- amorphous In2O3, In atom (bonded to 4 O and 1 H; to 5 O without the defect; 2.36 Å from the defect) at an O vacancy holding two H (charge 0; as two H on metals; the missing O was bonded to 4 In; nearest metals In at 2.1 Å, In at 2.2 Å, In at 2.4 Å, In at 2.9 Å and In at 3.9 Å): r2SCAN (remark: not checked against measurements; a learned potential made the glass; with the core hole its sign may differ) initial-state In 1s binding energy relative to the average for indium in the defect-free film 0.32 eV, initial-state In 1s core-level binding energy shift relative to the same atom in the defect-free structure 0.45 eV